interfacial Si in the Rh(111)/N-TiN(111) coincidence interface (N-terminated TiN) (A = 1.00 nm² per solute, coincidence lattice of 16:13 surface meshes, azimuthal rotation 13.9°, TiN strained by -0.4% and -0.4%) was studied in RPBE (remark: not checked against measurements; an idealized interface, with no sites tried inside the TiN), where its segregation energy at the preferred site with respect to the substitutional position in bulk Rh (negative = exothermic) equals -0.21 eV.
The reaction Mo(C6H6)2 → Mo(C6H6)* + C6H6 on amorphous HfO2 with 6.7 OH per nm² (1.19 nm² cell) was studied in rev-vdW-DF2//r²SCAN+rVV10 (remark: r2SCAN+rVV10 missed its lab check on barriers; a lower path may exist; a structure isn't fully relaxed; one patch of a glass that a learned potential made; the saddle covers only part of the step; the saddle may be that of another motion), where its TS energy relative to separated reactants equals 0.66 eV.
An O atom (bonded to 2 In and 1 Ga; 2.82 Å from the defect) at interstitial H (charge -1; as H on metal; nearest metals Ga at 1.6 Å, Zn at 2.9 Å, Ga at 3.2 Å, In at 3.2 Å and Ga at 3.3 Å) in a-InGaZnO₄ was studied in LAK on r²SCAN geometries (remark: such values missed their lab check; a learned potential made the glass; usually not the lowest form at this charge), where its ¹⁷O quadrupole coupling C_Q (eQV_zz/h) equals 3.42 MHz.
wurtzite GaN with Be on 6.25% of the cation sites and compensating vacancies on 2.08% of the N sites (stress-free, one quasi-random Ga45Be3N47 cell, single domain) was studied in r²SCAN+rVV10, where its clamped-ion piezoelectric coefficient e33 equals -0.82 C/m², its internal-strain term of e33 equals 1.61 C/m² and its C33 at fixed internal atomic coordinates equals 457 GPa.
the gas-phase dissociation ZrF4(thf) → ZrF3(thf) + F (thf: tetrahydrofuran) was studied in ωB97M-V//ωB97X-D3(BJ) (remark: not checked against measurements), where its dissociation energy at 0 K equals 6.77 eV.
Within transition-state theory on r²SCAN+rVV10, the reaction benzotriazole → C6H4N3* + H* (by C-H scission) on bare Mo(110) (1.12 nm² cell, gas at 10 Pa) (remark: this method missed its lab check on sticking probabilities; with estimated vibrations) is found to have an Arrhenius activation energy of the reaction from the adsorbed state at 250 °C of 0.68 eV, a lg(A/s⁻¹) for the forward reaction of the adsorbed reactant, T = 250 °C of 13.3, a base-10 logarithm of the unimolecular rate constant from the adsorbed state in s⁻¹ at 250 °C of 6.8, a common logarithm of the rate coefficient for the reverse process (per second) at 250 °C of 3.6 and a log10 of the reaction probability per surface collision at 250 °C of 0.0.
one Zr atom on free-standing monolayer 1H-NbS2 with one S vacancy in the upper face (where it lands from below) was studied in rev-vdW-DF2 (remark: the same calculation in r2SCAN+rVV10 missed its lab check), where its vertical displacement from the sheet midplane, upward positive equals -2.53 Å.
the gas-phase reaction CH3CHO → CH3 + HCO was studied in CCSD(T)//PBE0-D3(BJ), where its ΔrH(298 K) equals 349.4 kJ mol⁻¹.
Within PBE0-D3(BJ)//ωB97X-D3(BJ), the gas-phase dissociative ionization e⁻ + Ta(NMe2) → Ta + NMe2⁺ + 2 e⁻ (remark: not checked against measurements; an atom's spin-orbit lowering may be too small; a ground state's spin is unsure; the ion is taken intact, though it has a lower isomer) is found to have a minimum energy thermochemically required for the reaction at 0 K of 12.26 eV.
Within ωB97M-V//PBE0-D3(BJ), the gas-phase reaction BH2(OH) → BH + H2O (remark: not checked against measurements; the saddle lies below the separated products) is found to have a HTS − H_reactants at 298 K, single step of 468.4 kJ mol⁻¹, a Gibbs activation energy of the one-step reaction at 298 K and 1 bar of 465 kJ mol⁻¹, a Gibbs activation energy of the one-step reaction at 500 K and 1 bar of 462 kJ mol⁻¹ and a Gibbs activation energy of the one-step reaction at 700 K and 1 bar of 459 kJ mol⁻¹.
A surface Ti atom (bonded to 5 N, and to O of the adsorbate; 0.1 Å below the adsorbate-free surface's top heavy atom; one of 4 alike) beside intact adsorbed W(CO)6 on bare (100) face of TiN (adsorbed at an areal density of 0.86/nm²) was studied in RPBE ΔSCF on r²SCAN+rVV10 geometries (remark: its lab check passed, but had no case like this; its calibration, in a metal, may not carry over), where its Ti 2p3/2 core-level binding energy (CLBE, Fermi-level reference, aligned to one measured peak) equals 454.93 eV.
Within PBEsol ΔSCF on r²SCAN+rVV10 geometries, a C atom (in C6H10; bonded to 2 C, and to Si of the surface; one of 2 alike) of reacted 3-hexyne (inserted into a surface Si-Si bond) on Si(100)-(2×1):H,OH with one of each on every dimer and all OH along the same edge of the row (adsorbed at an areal density of 0.85/nm²) (remark: other products may be lower) is found to have a C 1s BE (vs. E_vac of the adsorbate-free surface, one-point calibration to experiment) of 288.28 eV.